Simulation summary

MgAs₂O₄ (P4₂/mbc), at 600 K / r2SCAN / median group speed of heat-carrying modes in the direction of poorest heat conduction 2.1 km/s / median phonon lifetime (heat-carrying modes, minimum-κ direction) 5.5 ps
RhAuS₂ (R-3m), at 600 K / r2SCAN / median phonon MFP for thermal transport 34 nm / thermal-conductivity-weighted median phonon group velocity 2.8 km/s / median τ of heat-carrying phonons 12 ps
RbSbB₂O₆ (Pmn2₁) / r2SCAN (remark: has imaginary modes; without LO-TO splitting) / highest optical phonon frequency at Γ 1499 cm-1
Cr₂N (P-31m), at 300 K / r2SCAN / lattice contribution to the thermal conductivity 28 W/m-K / kL (no isotope scattering) 29 W/m-K / lattice contribution to the thermal conductivity with 100 nm grains 16 W/m-K / phononic thermal diffusivity 8.7 mm²/s / volumetric heat capacity at constant volume 3.18 MJ/(m³ K) / heat-capacity-weighted phonon–phonon linewidth in per cent of frequency 0.38; vs lab value: thermal conductivity = 21.7 W/(m K) (293 K, zero porosity)
BaP3 (P21/c), electrons / r2SCAN + SOC / 300 K Seebeck coefficient when doped to 1e+18 carriers per cubic centimeter -646 μV/K / 300 K Seebeck coefficient when doped to 1e+19 carriers per cubic centimeter -448 μV/K / 300 K Seebeck coefficient when doped to 1e+20 carriers per cubic centimeter -257 μV/K / 300 K Seebeck coefficient when doped to 1e+21 carriers per cubic centimeter -93 μV/K
Ca4Bi6O13 (Amm2) / r2SCAN / root-mean-square displacement of Ca along one axis at 298 K 0.090 Å / root-mean-square displacement of Bi along one axis at 298 K 0.087 Å / root-mean-square displacement of O along one axis at 298 K 0.114 Å
Ba₂KP₅O₁₅ (Pc) / r2SCAN / powder SHG coefficient 0.39 pm/V / largest nonlinear optical coefficient d with fundamental and second harmonic polarised in the same direction 0.71 pm/V / Miller coefficient 0.114 pm/V
Nb2O3 (R-3) / r2SCAN / Nb phonon band center 249 cm-1 / O phonon band center 433 cm-1